Computed values

1. La2CSe (P63/mmc, #194): HSE06 calculated direct band gap 0.541 eV, hole eff. mass (directional harmonic avg.) 0.443 m_e
2. Hf3CN (R3m): MACE-MPA-0 (machine-learned potential) elastic stiffness c44 68.94 GPa, polycrystalline Poisson's ratio ν (Hill average) 0.276, longitudinal acoustic velocity (polycrystalline average) 4.956 km s⁻¹, polycrystalline shear wave velocity 2.755 km s⁻¹, elastic Debye temperature θD 376.1 K